First-principles data

r2SCAN+rVV10 gives In<sub>3</sub>Te<sub>4</sub> [R-3m, No. 166] a barrier to sliding of 1.88 meV/Å² and a barrier to sliding, at the harder gap if there are two of 1.88 meV/Å².

r²SCAN predicts that Cu3ZnN [Pm-3m] has a volume of 11.8 Å³ per atom.

Experimentally, ZrC (Fm-3m) has a density of 6.51 g/cm³ (cubic, NaCl-type, X-ray density) and a cohesive energy of 1530 kJ/mol (B1). r²SCAN predicts that rock-salt ZrC [Fm-3m] has a density of 6.55 g/cm³, an energy above competing phases of -64 meV/atom, a cohesive energy of 7.65 eV/atom and a states at Fermi level of 0.13 per eV per atom.

r²SCAN gives an isolated Mg solute atom in CuAl2-type FeGe<sub>2</sub> a heat of solution of Mg of -0.20 eV, a heat of solution of Mg at saturation of 0.33 eV and a change of volume by one atom of Mg of 2.9 Å³.

HSE predicts that BaHfSi3O9 [P-6c2] has a computed band gap of 6.48 eV.

RPBE predicts that the (11-20) surface of Pd<sub>6</sub>Te [R-3m, No. 166] (slab: large) has an adsorption energy of O by RPBE of 1.517 eV.

r²SCAN predicts that the (10-17) surface of La<sub>4</sub>ZrN<sub>4</sub> [R-3m, No. 166] has a surface energy of 0.77 J/m².

r2SCAN+rVV10 gives Pr<sub>2</sub>N [R-3m, No. 166] (remark: 4f moments left out) a net moment of 0.23 μB per atom.

r²SCAN predicts that ThPt<sub>2</sub>Ge<sub>2</sub> [P4/nmm, No. 129] has a density of 13.38 g/cm³, an energy above competing phases of -59 meV/atom, a cohesive energy of 6.00 eV/atom and a states at Fermi level of 0.34 per eV per atom.

r2SCAN+rVV10 predicts that the (10-13) surface of Y<sub>2</sub>Ag<sub>2</sub>InSn [P3m1, No. 156] has a surface energy of 1.31 J/m².

GGA-PBEsol gives Ti<sub>9</sub>C<sub>2</sub>N<sub>4</sub> [P-3c1, No. 165] a computed band gap of 0.00 eV.

a hydrogen-like model (on r2SCAN+rVV10's band mass) gives Nb replacing W in tungstenite (WS<sub>2</sub>) [P6<sub>3</sub>/mmc, No. 194] (remark: a hydrogen-like estimate) a defect's deepest level, from the nearer band edge of 0.09 eV and a Nb's acceptor level above the valence-band top of 0.09 eV.

When InF3 (R-3c) is measured, the band gap is 8.2 eV. evGW0 from r2SCAN predicts that InF<sub>3</sub> [R-3c, No. 167] has a least direct gap by evGW0 of 9.11 eV.

GGA-PBEsol gives the (1 1 0) surface of ordered Hf<sub>0.5</sub>Ti<sub>0.5</sub>W<sub>2</sub> [F-43m, No. 216] a surface energy of 3.29 J/m².

r2SCAN+rVV10 predicts that InAsSe [C2/m, No. 12] has a net moment of 0.00 μB per atom.

r²SCAN predicts that the (1 1 0) surface of B3 MgTe has an ionization potential of 6.10 eV.

r²SCAN predicts that interstitial O in Hf4CN3 [R-3m] has a binding energy of one added O atom of 1.13 eV, a volume that one added O atom takes up of 12.1 Å³ and a change of the cell's net moment with one O atom added of 0.00 μB.

r²SCAN predicts that the (1 0 1) surface of CeRhGa [Pnma, No. 62] has a surface energy of 0.96 J/m².

a hydrogen-like model (on r2SCAN+rVV10's band mass) predicts that Li in an interstitial position in ordered AgInSe<sub>1.5</sub>S<sub>0.5</sub> [C2, No. 5] (remark: a hydrogen-like estimate) has a defect's donor level, below the conduction-band bottom of 0.01 eV and a defect's deepest level, from the nearer band edge of 0.01 eV.

the study of doping limits (r2SCAN, against HSE06's band edges) gives Na<sub>2</sub>MgSiO<sub>4</sub> [Pc, No. 7] a n-type doping limit below the conduction-band bottom of 0.03 eV and a p-type doping limit above the valence-band top of 1.42 eV.

r²SCAN predicts that LaPd<sub>2</sub>Zn<sub>2</sub> [I4/mmm, No. 139] has a density of 8.24 g/cm³, an energy above competing phases of 33 meV/atom, a cohesive energy of 3.68 eV/atom and a states at Fermi level of 0.46 per eV per atom.

r²SCAN gives the (1 1 1) surface of Re<sub>3</sub>Pd [Pm-3m, No. 221] a work function of 5.37 eV.

HSE gives BaW<sub>2</sub>O<sub>6</sub> [Pnnm, No. 58] a computed band gap of 0.00 eV.

r2SCAN+rVV10 gives Ag<sub>2</sub>CdSiTeS<sub>3</sub> [Cm, No. 8] an energy of formation of -0.44 eV per atom.